First-principles data

formula	symmetry	case	functional	result
CdZnS2	P-4m2	(112) surface, ending in S over CdZn	DFT (r2SCAN)	mean of the two principal surface stresses (tension positive) 0.1 N/m
monoclinic ordered Ge0.3125Si0.6875	No. 8	point defect Ga_Ge, 2a site (0.87, 0, 0.06), most favorable growth conditions for the defect	r²SCAN with HSE06 band edges	formation energy (charge 0, Fermi level at VBM) 0.70 eV; formation energy (charge -1, Fermi level at VBM) 0.72 eV